Simulation summary

Within HSE, AgCr2BiCl8 (I422, tetragonal) (remark: not the ground state) is found to have an atomic volume of 24.0 Å³ per atom. LiNbO3-type ZnGeO3 (R3c) was studied in r²SCAN, where its atomic volume equals 9.5 Å³ per atom. TiNbSe4 (P2/m) (+1% biaxial strain in the (001) plane) was studied in HSE06+D3(BJ), where its atomic volume equals 20.3 Å³ per atom. Within BLYP, TiPtCu (P-6m2, hexagonal) is found to have an atomic volume of 15.4 Å³ per atom.